DFT results

Within BEEF-vdW, Sr<sub>2</sub>Pd<sub>6</sub>Ga (C2/m) is found to have a formation enthalpy of -0.6 eV/atom.

Within DFT (r2SCAN), SrHOCl (P6<sub>3</sub>mc) is found to have a formation enthalpy of -2.4 eV/atom.

Within DFT (r2SCAN), Ca<sub>2</sub>YGa<sub>6</sub> (P6/mmm) (remark: doubtful: it includes the strain energy of another functional's geometry) is found to have a formation enthalpy of -0.6 eV/atom.

Within PET-OMAD-S (machine-learned potential), TiNb<sub>3</sub>Ga<sub>2</sub> (Cmmm) is found to have a formation enthalpy of -0.3 eV/atom.

Within r2SCAN+rVV10, phi-Mn<sub>3</sub>Al<sub>10</sub> is found to have a formation enthalpy of -0.2 eV/atom.

RbBa<sub>2</sub>TaO<sub>5</sub> (Immm) was studied in DFT (LDA) (remark: doubtful: it includes the strain energy of another functional's geometry), where its formation enthalpy equals -3.1 eV/atom.

Within DFT-PBEsol, AgCuIn2Te4 (I-42m) is found to have a formation enthalpy of -0.2 eV/atom.

Within DFT (LDA), a two-dimensional (2D) nanosheet of ZrNiBi (Cmcm) (1 monolayer) (remark: doubtful: it includes the strain energy of another functional's geometry) is found to have a formation enthalpy of -0.4 eV/atom.